First-principles data

4H-SiC, Hᵢ–Sc(Si) complex, 4H polytype, charge state -2, point group Cs by PBEsol at r2SCAN's lattice -> mean bond length d_H–Si from the defect H to its 3 nearest Si atoms (96-atom host supercell, 1×1×1 k-mesh) 1.848 Å